Computed values

r2SCAN on HSE06 geometries gives Ca on Al's site next to Li on Al's site in wurtzite AlN [P63mc] (charge -2, spin 1/2, about Cs symmetry, nucleus: N with 3 Al at 1.82 to 1.83 Å and 1 Li at 1.98 Å, 3.07 Å from the atom with the most spin, mean of 2 alike) (remark: in a test radical the isotropic part was over 25% off the all-electron value) a ¹⁴N Fermi contact hyperfine constant of 3.44 MHz and a nitrogen-14 anisotropic hyperfine parameter (A∥ − a)/2 of 1.89 MHz.
r2SCAN on HSE06 geometries predicts that a Sr-for-Ga substitution in GaN (charge +1, spin 1, about Cs symmetry, nucleus: N with 3 Ga at 1.96 to 1.99 Å and 1 Sr at 2.34 Å, with the most spin, mean of 2 alike) (remark: in a test radical the isotropic part was over 25% off the all-electron value) has a ¹⁴N Fermi contact hyperfine constant of 23.9 MHz and a nitrogen-14 anisotropic hyperfine parameter (A∥ − a)/2 of 16.6 MHz.